* pentatitanium trisilicide (Ti5Si3) [P6_3/mcm], Ti–Si vacancy pair: RPBE (remark: the same calculation in r2SCAN missed its lab check on diffusion in compounds; uses lower magnetic states in which it wasn't relaxed) in-plane migration energy Em (⊥ c) 1.77 eV, Q⊥c (formation plus migration), stoichiometric crystal at 300 °C 5.79 eV, c-axis migration barrier 1.03 eV, c-axis diffusion activation energy Q, E_f + Em, stoichiometric composition at 300 °C 5.05 eV
* hexagonal lanthanum oxide, migration of the Hf_La–V_La pair, path: the lowest for long-range travel within one plane, charge -2: DFT (PBEsol) (remark: not checked against measurements) barrier height for migration 1.92 eV
* pentamolybdenum trisilicide (Mo5Si3) [I4/mcm], Mo_Si-V_Si pair: DFT (r2SCAN) (remark: this method missed its lab check on diffusion in compounds; a lower path may exist) in-plane migration energy Em (⊥ c) 4.17 eV, Q⊥c (formation plus migration), stoichiometric crystal at 300 °C 6.76 eV, migration energy in the basal plane, referenced to the lowest-energy metastable state on the migration path 3.55 eV
* Al adatom on the Al termination of C2/m-CuAl(11-1), surface atoms shifted to the lowest-energy configuration found at the cut's own periodicity, cell setting with β = 125°: DFT (r2SCAN) (remark: this method missed its lab check on pure metals' adatoms; its lowest form is Al vacancy plus 2 × Al adatom; a lower form of the defect may exist; this form of the face wouldn't be stable in equilibrium; the path runs obliquely to this direction) Em (∥ [1-10]) 0.88 eV, migration energy in the [1-10] direction referenced to the lowest metastable state on the path 0.54 eV, barrier height for migration crosswise to [1-10] 0.88 eV, migration energy perpendicular to [1-10] referenced to the lowest metastable state on the path 0.54 eV
* Ti2AlN [P6_3/mmc], migration of the W interstitial: PBEsol on r2SCAN geometries (remark: not checked against measurements; a lower, disordered structure isn't counted) migration barrier within the (001) plane 0.36 eV, upper bound on the migration barrier for three-dimensional diffusion 8.70 eV, E_sol of W at the highest saddle point (μ_W = E_bulk) 4.25 eV
* monoclinic hafnium oxide [P2_1/c], migration of the Zr interstitial, path: the lowest for long-range travel along one line, charge +2: hybrid DFT (HSE06) (remark: not checked against measurements) barrier height for migration 2.38 eV
* the Rh vacancy on Al/Rh-terminated CsCl-type RhAl(110), ideal cut: DFT (r2SCAN) (remark: this method missed its lab check on pure metals' adatoms) Em (∥ [001]) 2.18 eV, ΔEf + ΔEm for diffusive transport along [001], stoichiometric crystal at 300 °C 3.16 eV, barrier height for migration crosswise to [001] 2.81 eV, Arrhenius activation energy for diffusion (formation + migration) at right angles to [001], stoichiometric material at 300 °C 3.79 eV
* diffusion of the Si self-interstitial along the coincidence interface of Pnma NiSi(010) with two sheets of graphene, matched at 4:21 surface cells, rotated by 12.6°, graphene strained by 2.4% and 1%: RPBE+D4 (remark: the same calculation in r2SCAN missed its lab check; an idealized interface) activation energy for migration along [100] 0.70 eV, activation energy for migration along [00-1] 0.70 eV